* N on O's site in amorphous InGaZnO4 of low density (4.75 g/cm³), at an O site originally bonded to Zn at 1.95 Å, Zn at 2.00 Å, Zn at 2.05 Å, In at 2.06 Å: HSE06 (relaxed in HSE06) (remark: a learned potential made the glass; not checked against measurements, and a related check on crystals missed; one site in one model) effective correlation energy U -0.16 eV